DFT results

zinc-blende GaP [F-43m], Ga on P's site, charge -1, spin 1/2, about Cs symmetry, nucleus: P with 4 Ga at 2.35 to 2.41 Å, 3.78 Å from the atom with the most spin, mean of 2 alike | HSE (remark: the isotropic part lacks core polarization) | smallest-magnitude principal value of the ³¹P hyperfine tensor: 48.7 MHz | median-magnitude eigenvalue of A(³¹P): 50.0 MHz | ³¹P A-tensor principal component of greatest magnitude: 95.5 MHz
sinoite (Si₂N₂O), nearest-neighbor F_O–P_Si pair, charge -1, spin 1/2, about C1 symmetry, nucleus: P with 3 N at 1.74 to 2.13 Å and 1 Si at 2.49 Å, part of the defect and with the most spin | HSE (remark: this charge is never the stable one; the isotropic part lacks core polarization) | smallest-magnitude principal value of the ³¹P hyperfine tensor: 43.1 MHz | median-magnitude eigenvalue of A(³¹P): 74.1 MHz | ³¹P A-tensor principal component of greatest magnitude: 607 MHz